Computed values

| Formula | Symmetry | System | Theory | Remark | Result |
|---|---|---|---|---|---|
| Ba₃Nb₂TiO₉ | No. 164 | - | HISS | - | volume 13.1 Å^3/atom |
| Ti4MoN5 | I4/mmm | - | PBEsol | - | volume 9.4 Å^3/atom |
| ReWCr10 | P-1 | +3% biaxial strain in the (001) plane, other dimensions held | r2SCAN | doubtful | E(ε) − E(0) 42.32 meV per atom |
| HfZrGe₂O₈ | No. 111 | - | HSE06 | - | calculated direct band gap 2.755 eV |
| Ge₃Si | No. 11 | (001)-plane biaxial strain: +2% | r2SCAN | - | volume 22.8 Å^3/atom |
| C₄H₁₂I₄N₂ | No. 2 | P = 9 GPa | TASK | - | CBM effective mass 0.86 m_0 |
| SrPtZnAs₂ | No. 119 | - | r2SCAN | - | volume 20.7 Å^3/atom |
| SnGe₃Pb₁₀ | No. 160 | - | PBEsol | - | volume 36.4 Å^3/atom |
| Li₂YScTe₄ | No. 10 | - | SevenNet-0 (machine-learned potential) | - | lowest optical phonon frequency at Γ (imaginary shown as negative) 45.42 cm^-1 |
| CsKCuBrCl6 | P4/nmm | - | PBEsol | - | volume 28.3 Å^3/atom |
| UPt₅Al₂ | No. 139 | - | PBEsol | - | volume 15.8 Å^3/atom |
| Hf₂S₃Te | No. 12 | under uniaxial strain of +1% in the [010] direction | r²SCAN+D3(BJ) | - | volume 24.6 Å^3/atom |